Calculated properties

Q: What does transition-state theory on ωB97M-V//r²SCAN+rVV10 give for the reaction C4H12NSi* + H2 → C4H13NSi + H* at a full inhibitor layer of bis(dimethylamino)dimethylsilane (bound by SiMe2(NMe2)2 + H* → SiC4H12N* + C2H7N; 3.1 per nm²) on amorphous Ta2O5 surface bearing 4.7 OH groups per nm² (supercell area 1.27 nm², p_gas = 10 Pa) (remark: r2SCAN+rVV10 missed its lab check on layers' densities and losses; from a constrained structure, not a true saddle; one patch of a glass that a learned potential made; the loss may only thin the layer; the slab has a lower form; with estimated vibrations)?
A: The log10 of the net rate per site in s⁻¹ at 150 °C, for this reaction in the absence of competing ones is -27.6, the log10 of the net rate per site in s⁻¹ at 250 °C, for this reaction in the absence of competing ones is -21.6, the log10 of the net rate per site in s⁻¹ at 350 °C, for this reaction in the absence of competing ones is -17.5 and the log10 of the net rate per site in s⁻¹ at 450 °C, for this reaction in the absence of competing ones is -14.5.

Task: estimate the transition-state theory on r²SCAN+rVV10 result for the reaction O-H* + SiH(NMe2)3 → O-Si(NMe2)3* + H2 (SiH(NMe2)3 = tris(dimethylamino)silane) on amorphous SiO2 with 4.1 OH per nm² (1.45 nm² cell, gas at 10 Pa) (remark: this method missed its lab check on sticking probabilities; one patch of a glass that a learned potential made; the slab has a lower form; with estimated vibrations).
Answer: log10 of the net rate per site in s⁻¹ at 150 °C, for this reaction in the absence of competing ones -8.5, log10 of the net rate per site in s⁻¹ at 250 °C, for this reaction in the absence of competing ones -7.6, log10 of the net rate per site in s⁻¹ at 350 °C, for this reaction in the absence of competing ones -6.9 and log10 of the net rate per site in s⁻¹ at 450 °C, for this reaction in the absence of competing ones -6.4

Task: estimate the transition-state theory on ωB97M-V//r²SCAN+rVV10 result for the reaction [C5H13O2Si]* + Ru(tmm)(CO)3 → [C5H13O2Si]Ru(tmm)(CO)2* + CO (Ru(tmm)(CO)3 = tricarbonyl(trimethylenemethane)ruthenium) at a full inhibitor layer of trimethoxy(propyl)silane (bound by Si(nPr)(OMe)3 + H* → SiC5H13O2* + CH4O; 2.5 per nm²) on amorphous HfO2 surface bearing 6.7 OH groups per nm² (supercell area 1.19 nm², p_gas = 10 Pa) (remark: not checked against measurements; one patch of a glass that a learned potential made; with estimated vibrations).
Answer: log10 of the net rate per site in s⁻¹ at 150 °C, for this reaction in the absence of competing ones -14.1, log10 of the net rate per site in s⁻¹ at 250 °C, for this reaction in the absence of competing ones -11.5 and log10 of the net rate per site in s⁻¹ at 350 °C, for this reaction in the absence of competing ones -9.7

Task: estimate the transition-state theory on HSE06-D3(BJ)//r²SCAN+rVV10 result for the reaction MoCl5 → MoCl4* + Cl* at a full inhibitor layer of butyl(dimethylamino)dimethylsilane (bound by SiMe2(nBu)(NMe2) + H* → SiC6H15* + C2H7N; 2.7 per nm²), less one molecule per cell, on amorphous Al2O3 with 7.2 OH per nm² (1.11 nm² cell, gas at 10 Pa) (remark: not checked against measurements; an unconfirmed saddle; one patch of a glass that a learned potential made; the product can fall back, so it assumes a further step that takes 1 s; the reference layer relaxed to a lower form; the slab has a lower form; with estimated vibrations).
Answer: log10 of the net rate per site in s⁻¹ at 250 °C, for this reaction in the absence of competing ones -6.5, log10 of the net rate per site in s⁻¹ at 400 °C, for this reaction in the absence of competing ones -8.2 and log10 of the net rate per site in s⁻¹ at 550 °C, for this reaction in the absence of competing ones -9.2

Q: What does transition-state theory on optB88-vdW//r²SCAN+rVV10 give for the reaction Mo(CO)6 → MoC6O6(NH2)* (in which the surface's Si-N bond parts, with what it took from the surface in brackets) at a full inhibitor layer of HCOOH (bound by HCOOH + NH2* → CHO2* + NH3; 4.3 per nm²) on NH2/NH-terminated amorphous Si3N4 (4.3 NH2/nm², 4.3 NH/nm²) (supercell area 1.16 nm², p_gas = 10 Pa) (remark: not checked against measurements; its edge-sharing tetrahedra may be unusually reactive; one patch of a glass that a learned potential made; the slab has a lower form; with estimated vibrations)?
A: The log10 of the net rate per site in s⁻¹ at 150 °C, for this reaction in the absence of competing ones is -11.8, the log10 of the net rate per site in s⁻¹ at 250 °C, for this reaction in the absence of competing ones is -10.0 and the log10 of the net rate per site in s⁻¹ at 350 °C, for this reaction in the absence of competing ones is -8.7.

Task: estimate the transition-state theory on rev-vdW-DF2//r²SCAN+rVV10 result for the reaction HfCl4 → HfCl3* + Cl* at a full inhibitor layer of benzaldehyde (bound by benzaldehyde → C7H5O* + ½ H2; 2.5 per nm²), less one molecule per cell, on bare Ru(0001) surface (supercell area 1.57 nm², p_gas = 10 Pa) (remark: not checked against measurements; an unconfirmed saddle; other bonds change too; the inhibitors move aside, over an unknown barrier; the product can fall back, so it assumes a further step that takes 1 s; with estimated vibrations).
Answer: log10 of the net rate per site in s⁻¹ at 150 °C, for this reaction in the absence of competing ones 2.7, log10 of the net rate per site in s⁻¹ at 250 °C, for this reaction in the absence of competing ones 0.9 and log10 of the net rate per site in s⁻¹ at 350 °C, for this reaction in the absence of competing ones -1.3

Task: estimate the transition-state theory on rev-vdW-DF2//r²SCAN+rVV10 result for the reaction [C4H9S]* + Ru(dmbd)(CO)3 → [C4H9S]Ru(dmbd)(CO)2* + CO (Ru(dmbd)(CO)3 = tricarbonyl(2,3-dimethylbutadiene)ruthenium) at a full inhibitor layer of butanethiol (bound by BuSH → C4H9S* + ½ H2; 6.1 per nm²), less one molecule per cell, on bare Cu(111) (1.48 nm² cell, gas at 10 Pa) (remark: not checked against measurements; a higher saddle may lie on the way; a spectator ligand has slipped on or left its metal; with estimated vibrations).
Answer: log10 of the net rate per site in s⁻¹ at 150 °C, for this reaction in the absence of competing ones -42.0, log10 of the net rate per site in s⁻¹ at 250 °C, for this reaction in the absence of competing ones -34.7 and log10 of the net rate per site in s⁻¹ at 350 °C, for this reaction in the absence of competing ones -29.6

Q: What does transition-state theory on r²SCAN+rVV10 give for the reaction RuO4 → RuO3* + O* at a full inhibitor layer of acetylacetone (enol) (bound by Hacac → C5H7O2* + ½ H2; 3.4 per nm²), less one molecule per cell, on bare TiN(100) (1.78 nm² cell, gas at 10 Pa) (remark: not checked against measurements; from a constrained structure, not a true saddle; its electronic state is in doubt; other bonds change too; with estimated vibrations)?
A: The log10 of the net rate per site in s⁻¹ at 150 °C, for this reaction in the absence of competing ones is 4.3, the log10 of the net rate per site in s⁻¹ at 250 °C, for this reaction in the absence of competing ones is 4.3 and the log10 of the net rate per site in s⁻¹ at 350 °C, for this reaction in the absence of competing ones is 4.2.

Q: What does transition-state theory on rev-vdW-DF2//r²SCAN+rVV10 give for the reaction Hf(NMe2)4 → C8H23HfN4* + H* (by C-H scission; Hf(NMe2)4 = tetrakis(dimethylamido)hafnium) at a full inhibitor layer of benzenethiol (bound by PhSH → C6H5* + S* + ½ H2; 2.0 per nm²) on bare W(110) surface (supercell area 1.48 nm², p_gas = 10 Pa) (remark: not checked against measurements; a product has no bond to the surface, and might desorb; an unconfirmed saddle; assumes that the H is carried off; with estimated vibrations)?
A: The log10 of the net rate per site in s⁻¹ at 150 °C, for this reaction in the absence of competing ones is -2.5, the log10 of the net rate per site in s⁻¹ at 250 °C, for this reaction in the absence of competing ones is -3.3 and the log10 of the net rate per site in s⁻¹ at 350 °C, for this reaction in the absence of competing ones is -3.8.